DFT results

| Crystal | Space group | System | Theory | Remark | Result |
|---|---|---|---|---|---|
| rutile GeO2 | - | fluorine replacing oxygen complexed with a germanium vacancy | HSE | F_O–v_Ge can rearrange into a lower defect | total magnetic moment in charge state -2 1 μB; total magnetic moment in charge state -3 0 μB |
| wurtzite-derived MgGeN2 (010) surface | - | terminated by N over MgGe, from the bulk band edges | r²SCAN | - | conduction band minimum below the vacuum level 2.58 eV |
| TiVN2 | P4/mmm | (110) surface, ending in TiVN2 over TiVN2 | r²SCAN | - | local magnetic moment of the topmost V atoms 1.27 μB |
| CuPS3 (100) surface | #136 | terminated by 2 S over S, from the bulk band edges | HSE | - | conduction band minimum below the vacuum level 3.89 eV |
| Na14Mg2Te9 | #147 | sodium self-interstitial | r2SCAN+rVV10 with HSE06 band edges | - | (0/+1) level relative to the valence band maximum 2.95 eV; (0/+1) level's depth below the conduction band minimum 0.08 eV |
| 4H-SiC | - | oxygen replacing carbon complexed with titanium replacing silicon | HSE | - | Eb (O_C (q = +2) + Ti_Si (q = 0) ⇌ (O_C–Ti_Si) (q = +2), positive = bound) 0.89 eV; Eb (O_C (q = +1) + Ti_Si (q = 0) ⇌ (O_C–Ti_Si) (q = +1), positive = bound) 1.44 eV; Eb (O_C (q = 0) + Ti_Si (q = 0) ⇌ (O_C–Ti_Si) (q = 0), positive = bound) 1.49 eV; Eb (O_C (q = 0) + Ti_Si (q = -1) ⇌ (O_C–Ti_Si) (q = -1), positive = bound) 1.89 eV |
| HfTeSe4 | C2/m | - | r2SCAN+rVV10 | - | E_exf per unit area 17.9 meV/Å²; energy per atom required to isolate a layer from the bulk 78 meV per atom; monolayer ionization potential 5.80 eV; electron affinity of an isolated layer 4.57 eV |
| PdP2 | #15 | phosphorus vacancy (V_P) diffusion, path: the easiest | HSE06 on a learned potential's paths | - | activation energy for migration 1.05 eV |